amorphous Si64N26C10 (density 2.445 g/cm³) / r²SCAN+rVV10 (remark: a learned potential made the glass; this method failed its lab check; its conductivities tend to be low) / kAF (T = 600 K) 1.00 W m-1 K-1
amorphous Si33.33O66.67, Bi-on-Si substitution (BiSi) / DFT-HSE06 (remark: this method failed its lab check; a learned potential made the glass; HSE06 spreads holes too much in silica; often metastable) / standard deviation over sites of the -1/-2 transition level above the valence band edge 0.55 eV